First-principles data

## an O vacancy with added H near the interface of amorphous HfO2 on amorphous InGaZn4O7, 6.7 Å into the amorphous InGaZn4O7 from interface 1
DFT-r2SCAN results
remark: one site in one model; a lower structure may be missing; the passivant doesn't stay bonded at the defect; includes a wider rearrangement of the stack; its depth differs with its charge; not checked against measurements
E_bind (> 0 if bound) relative to interstitial H 5.8 Å into amorphous InGaZn4O7, E_F at VBM (a-InGaZn4O7): 0.20 eV
binding energy relative to interstitial H 5.8 Å into amorphous InGaZn4O7, bound positive, midgap Fermi level of amorphous InGaZn4O7: 0.20 eV
binding energy of H relative to interstitial H at 5.8 Å into the amorphous InGaZn4O7, positive for bound, E_F at the a-InGaZn4O7 CBM: 0.20 eV